Simulation summary

crystal  system  method  remark  result
an isolated pair of neutral O and Si atoms  lowest electronic state found, classical scattering by the repulsive part of the potential, by centre-of-mass energy  scalar-relativistic MP2  not checked against measurements  MTCS at 100 eV 2.02 Å²; MTCS at 300 eV 1.06 Å²; MTCS at 1000 eV 0.442 Å²; MTCS at 3000 eV 0.174 Å²
Mo + Bi system (two neutral atoms in free space)  lowest state found, classical two-body scattering using the repulsive portion of V(R), COM collision energy  scalar-relativistic CCSD(T)  not checked against measurements  MTCS at 100 eV 5.92 Å²; MTCS at 300 eV 3.75 Å²; MTCS at 1000 eV 2.12 Å²; MTCS at 3000 eV 1.18 Å²
an isolated pair of neutral B and Te atoms  lowest electronic state found, classical scattering by the repulsive part of the potential, by centre-of-mass energy  scalar-relativistic Hartree-Fock  not checked against measurements  MTCS at 100 eV 2.86 Å²; MTCS at 300 eV 1.55 Å²; MTCS at 1000 eV 0.712 Å²; MTCS at 3000 eV 0.299 Å²
an isolated pair of neutral Al and Pt atoms  lowest electronic state found, classical scattering by the repulsive part of the potential, by centre-of-mass energy  scalar-relativistic MP2  not checked against measurements  MTCS at 100 eV 3.89 Å²; MTCS at 300 eV 2.43 Å²
an isolated pair of neutral Br and Mo atoms  lowest electronic state found, classical scattering by the repulsive part of the potential, by centre-of-mass energy  scalar-relativistic Hartree-Fock  not checked against measurements  MTCS at 100 eV 4.88 Å²; MTCS at 300 eV 3.01 Å²; MTCS at 1000 eV 1.58 Å²; MTCS at 3000 eV 0.830 Å²
Ga + Pd system (two neutral atoms in free space)  lowest state found, classical two-body scattering using the repulsive portion of V(R), COM collision energy  scalar-relativistic MP2  not checked against measurements  MTCS at 100 eV 4.30 Å²; MTCS at 300 eV 2.76 Å²
Sc + Ga system (two neutral atoms in free space)  lowest state found, classical two-body scattering using the repulsive portion of V(R), COM collision energy  scalar-relativistic ωB97M-V  not checked against measurements  MTCS at 100 eV 3.66 Å²; MTCS at 300 eV 2.13 Å²; MTCS at 1000 eV 1.07 Å²; MTCS at 3000 eV 0.545 Å²
an isolated pair of neutral Ca and Br atoms  lowest electronic state found, classical scattering by the repulsive part of the potential, by centre-of-mass energy  scalar-relativistic CCSD(T)  not checked against measurements; less sure, as one determinant describes the pair poorly  MTCS at 100 eV 4.28 Å²; MTCS at 300 eV 2.47 Å²; MTCS at 1000 eV 1.19 Å²
Sc + Co system (two neutral atoms in free space)  lowest state found, classical two-body scattering using the repulsive portion of V(R), COM collision energy  scalar-relativistic PBE0  not checked against measurements  MTCS at 100 eV 2.86 Å²; MTCS at 300 eV 1.79 Å²; MTCS at 1000 eV 0.991 Å²; MTCS at 3000 eV 0.496 Å²
an isolated pair of neutral Ne and Ir atoms  lowest electronic state found, classical scattering by the repulsive part of the potential, by centre-of-mass energy  scalar-relativistic MP2  not checked against measurements; less sure, as one determinant describes the pair poorly  MTCS at 100 eV 3.37 Å²; MTCS at 300 eV 2.04 Å²; MTCS at 1000 eV 1.06 Å²; MTCS at 3000 eV 0.532 Å²
Sr + Sn system (two neutral atoms in free space)  lowest state found, classical two-body scattering using the repulsive portion of V(R), COM collision energy  scalar-relativistic CCSD(T)  not checked against measurements  MTCS at 100 eV 5.43 Å²; MTCS at 300 eV 3.31 Å²; MTCS at 1000 eV 1.84 Å²; MTCS at 3000 eV 0.967 Å²
an isolated pair of neutral Fe and Sr atoms  lowest electronic state found, classical scattering by the repulsive part of the potential, by centre-of-mass energy  scalar-relativistic MP2  not checked against measurements; less sure, as one determinant describes the pair poorly; far from CCSD(T), as second order isn't enough  MTCS at 100 eV 3.59 Å²; MTCS at 300 eV 2.35 Å²; MTCS at 1000 eV 1.33 Å²; MTCS at 3000 eV 0.677 Å²